Computed values

compound	symmetry	method	result
chalcopyrite Ga2SbAs	-	r2SCAN+rVV10	distance to the next valence band 0.00 eV
Mg5Al2	C2/m	r2SCAN	energy of formation 0.03 eV/atom
Mo2(PO4)3	P1	r2SCAN+U shifted to the HSE06 gap	computed onset above band gap 0.11 eV; onset of direct absorption at 10 per μm 1.64 eV; direct absorption at 589 nm 8.2 per μm; efficiency of an ideal solar cell 0.5 μm thick by direct absorption 29.0 %
Mo3PdPtN	P213	r2SCAN	states at Fermi level with spin-orbit coupling 0.26 per eV per atom